DFT results

When the intermediate in the aqueous cleavage of the Si-B bond of SiH2(OH)-BH3⁻ (a cluster model of boron-doped silicon) by HF with H3O⁺ (3 further explicit waters, etchant at 1 mol/L, its parts already together, direct path with no adduct; at this point: with the bond whole) is calculated with ωB97M-V/SMD//B3LYP-D4, the Wiberg index of the scissile Si–B bond to the leaving group is 0.36, the IAO charge on the central Si atom is 1.24 e and the leaving B atom charge (IAO) is -0.36 e.